compound	system	method	remark	result
Rh–ligand bond breaking in Rh(CH3C(CH2)CH3)(CO)2* to produce Rh(CO)2* + CH3C(CH2)CH3* on the Al/Rh-terminated RhAl(110) slab	-	rev-vdW-DF2	this method puts whole depositions too far uphill	ΔE of reaction with adsorbates at infinite separation 0.15 eV
the reaction O2* → 2 O* on Ir(111) precovered with 9.7 O per nm²	1.03 nm² cell	harmonic transition-state theory on optB88-vdW//rev-vdW-DF2	the same calculation in rev-vdW-DF2 missed its lab check on clean surfaces' barriers; the barrier may be too high, as the path starts above the reactants' lowest state; the layer rearranges into a higher form than its reference, and a lower one may exist; the search may have missed a lower arrangement of the layer	log10 kb (s⁻¹ per site, unit coverages) at 300 °C 0.9